Simulation summary

CoF6Si in R-3
functional: r²SCAN+U
minimum Si–F interatomic distance: 1.69 Å
minimum Co–F interatomic distance: 2.04 Å

Sr3MoO6 in C2/m
functional: DFT-r2SCAN
minimum Mo–O interatomic distance: 1.92 Å
minimum Sr–O interatomic distance: 2.41 Å

La2O4Sr in Pnma
functional: DFT-r2SCAN
minimum La–O interatomic distance: 2.31 Å
minimum Sr–O interatomic distance: 2.60 Å

Sr3Ru2O7 in I4/mmm
functional: DFT-r2SCAN
minimum Ru–O interatomic distance: 1.97 Å
minimum Sr–O interatomic distance: 2.44 Å

Na(CH4ON2)Cl·H2O in C2
functional: r²SCAN+rVV10
minimum O–H interatomic distance: 0.98 Å
minimum N–H interatomic distance: 1.01 Å
minimum C–O interatomic distance: 1.26 Å
minimum H–Cl interatomic distance: 2.16 Å
minimum Na–O interatomic distance: 2.31 Å

NdRbS2 in R-3m
functional: r²SCAN+rVV10
minimum Nd–S interatomic distance: 2.86 Å
minimum Rb–S interatomic distance: 3.33 Å

Au2Se2Sr in I41/amd
functional: r²SCAN+rVV10
minimum Au–Se interatomic distance: 2.43 Å
minimum Sr–Se interatomic distance: 3.12 Å

BS4SbSn in P21
functional: r²SCAN+rVV10
minimum B–S interatomic distance: 1.80 Å
minimum Sb–S interatomic distance: 2.48 Å
minimum Sn–S interatomic distance: 2.64 Å